Computed values

crystal & symmetry & case & method & remark & surface energy [J/m2] \\
\hline
Rb4Au2O & C2/m & (010) face, 6.5 Å thick film & vdW-DF-cx & doubtful: it includes the strain energy of another functional's geometry & 0.32 \\
BaAgF5 & P-1 & (010) face, 13.5 Å thick film & r2SCAN+D3(BJ)-ATM & doubtful: it includes the strain energy of another functional's geometry & 0.53 \\
La6P5S & C2/m & (010) face, 18.9 Å thick film & HSE03 & doubtful: it includes the strain energy of another functional's geometry & 1.40 \\
SrCu3Ge2 & C2/m & (100) surface, 14.2 Å film & HSE06 & doubtful: it includes the strain energy of another functional's geometry & 0.94 \\
MgNb2Rh3 & P4/mmm & (110) face, 4.1 Å thick film & PBEsol & - & 2.12 \\
MoNiCu & P-6m2 & (11-20) face, 4.1 Å thick film & SevenNet-0 (machine-learned potential) & - & 1.70 \\
Au6GeBi2 & P-3m1 & (0001) face, 12.3 Å thick film & r2SCAN & doubtful: it includes the strain energy of another functional's geometry & 0.61 \\
TaNi4Ga & C2/m & (010) face, 7.8 Å thick film & r2SCAN & - & 2.56 \\